Calculated properties

With BEEF-vdW, we obtain for Co_{Ga} in CGaTi2 MAX phase (P6_3/mmc, no. 194) (1 of 8 replaced) a mean density of states in a window of roughly ±0.4 eV centred on E_F of 0.533 states/eV per atom, a spin polarisation in the vicinity of the Fermi level of -5.60 %, a total spin moment m_s of the cell of 0.267 Bohr magnetons and a maximum spin magnetic moment on a single atom of 1.051 Bohr magnetons.
With r2SCAN meta-GGA, we obtain for B_{N} (site 2 of 3) in CN3Ti3V (R3m, no. 160) (1 of 12 replaced) a mean density of states in a window of roughly ±0.4 eV centred on E_F of 0.408 states/eV per atom.
Calculations on Cd_{Mg} in AlMgZn (P-62m, no. 189) (doped with 16.7% cadmium) with MS-PBEl yield a mean density of states in a window of roughly ±0.4 eV centred on E_F of 0.330 states/eV per atom.
With r²SCAN+D3(BJ)-ATM, we obtain for C_{i} (q = 0) in Ca3MgPd8 (Cm, no. 8) (cell size N_atoms = 36) a mean density of states in a window of roughly ±0.4 eV centred on E_F of 0.470 states/eV per atom.
Calculations on Zr_{Ta} (next to 3 Mo and 11 Ta) in MoTa6 (R-3m, no. 166) (1 of 24 replaced) with r2SCAN meta-GGA yield a mean density of states in a window of roughly ±0.4 eV centred on E_F of 1.145 states/eV per atom.
Calculations on V_{C} (q = 0) (site 1 of 2) in CTaTi (R3m, no. 160) (cell size N_atoms = 24) with r²SCAN+SOC yield a mean density of states in a window of roughly ±0.4 eV centred on E_F of 0.602 states/eV per atom.
With TM, we obtain for NiPt7 (Fm-3m, no. 225) a mean density of states in a window of roughly ±0.4 eV centred on E_F of 1.351 states/eV per atom, a spin polarisation in the vicinity of the Fermi level of -24.63 % and a maximum spin magnetic moment on a single atom of 1.004 Bohr magnetons.
Calculations on V_{In} (q = 0) in In2Mg3Ni2 (R-3m, no. 166) (cell size N_atoms = 28) with DFT (PBEsol) yield a mean density of states in a window of roughly ±0.4 eV centred on E_F of 0.410 states/eV per atom.
With DFT-LDA, we obtain for H_{i} (q = 0) in SbZr (Cmcm, no. 63) (cell size N_atoms = 36) a mean density of states in a window of roughly ±0.4 eV centred on E_F of 0.589 states/eV per atom.
Calculations on Nb2Ni7 (C2/m) with DFT (PBEsol) yield a mean density of states in a window of roughly ±0.4 eV centred on E_F of 0.891 states/eV per atom, a Hill shear modulus of 99.17 GPa, a Hill-averaged Young's modulus of 261.5 GPa and a VRH Poisson's ratio of 0.319.
Calculations on CoFe3Ni3Pt (Pmm2, no. 25) with r2SCAN meta-GGA yield a mean density of states in a window of roughly ±0.4 eV centred on E_F of 0.684 states/eV per atom, a spin polarisation in the vicinity of the Fermi level of -62.01 % and a maximum spin magnetic moment on a single atom of 3.181 Bohr magnetons.
Calculations on Cd substituting for Al (4-fold site) in LaAl (Cmcm) (12.5% Cd) with r2SCAN meta-GGA yield a mean density of states in a window of roughly ±0.4 eV centred on E_F of 0.613 states/eV per atom.
With DFT (PBEsol), we obtain for Zr_{i} (q = 0) in Al3CuNiPdZr3 (P-6, no. 174) (cell size N_atoms = 27) a mean density of states in a window of roughly ±0.4 eV centred on E_F of 0.609 states/eV per atom.
With DFT (PBEsol), we obtain for V_{Ru} (q = 0) in Nb2Ru (I4/mmm, no. 139) (cell size N_atoms = 27) a mean density of states in a window of roughly ±0.4 eV centred on E_F of 0.894 states/eV per atom.
Calculations on Br_{S} (site 2 of 2) in S2Ta (R-3m, no. 166) (1 of 16 replaced) with SCAN+rVV10 yield a mean density of states in a window of roughly ±0.4 eV centred on E_F of 0.457 states/eV per atom.
With HSE06 hybrid DFT, we obtain for Pt substituting for Pd (site 2 of 2) in Fe3Pd2 (P4/mmm) (25% Pt) a mean density of states in a window of roughly ±0.4 eV centred on E_F of 0.383 states/eV per atom, a spin polarisation in the vicinity of the Fermi level of -49.33 %, a total spin moment m_s of the cell of 20.59 Bohr magnetons and a maximum spin magnetic moment on a single atom of 3.494 Bohr magnetons.
With HSEsol, we obtain for ZrMnCu4 (F-43m) a mean density of states in a window of roughly ±0.4 eV centred on E_F of 0.438 states/eV per atom, a spin polarisation in the vicinity of the Fermi level of -23.80 % and a maximum spin magnetic moment on a single atom of 4.419 Bohr magnetons.
With r²SCAN+SOC, we obtain for AuBaIn3 (I4mm, no. 107) a mean density of states in a window of roughly ±0.4 eV centred on E_F of 0.398 states/eV per atom.
With DFT-LDA, we obtain for Hf3ZrTaS10 (P3m1) a mean density of states in a window of roughly ±0.4 eV centred on E_F of 0.186 states/eV per atom.
Calculations on Ga5Ti3 (Pmmm, no. 47) with r²SCAN+SOC yield a mean density of states in a window of roughly ±0.4 eV centred on E_F of 0.476 states/eV per atom.
Calculations on V_{P} (q = 0) (3-fold site) in MnPPd (P31m, no. 157) (cell size N_atoms = 27) with DFT (PBEsol) yield a mean density of states in a window of roughly ±0.4 eV centred on E_F of 0.683 states/eV per atom, a spin polarisation in the vicinity of the Fermi level of -34.25 %, a total spin moment m_s of the cell of 21.6 Bohr magnetons and a maximum spin magnetic moment on a single atom of 2.888 Bohr magnetons.
With HSE06 hybrid DFT, we obtain for Au_{Ni} in BMg2Ni3 (R-3m, no. 166) (1 of 12 replaced) a mean density of states in a window of roughly ±0.4 eV centred on E_F of 0.287 states/eV per atom.
With DFT-LDA, we obtain for Sc substituting for Zr in ZrNbV4 (F-43m) (1 in 4) a mean density of states in a window of roughly ±0.4 eV centred on E_F of 1.655 states/eV per atom.
With r²SCAN+SOC, we obtain for IrTiV3Zr (R3m, no. 160) a mean density of states in a window of roughly ±0.4 eV centred on E_F of 0.726 states/eV per atom and an excess enthalpy over a mechanical mixture of R-3m Zr2V3Ir and R-3m Ti2V3Ir of 8.356 meV/atom.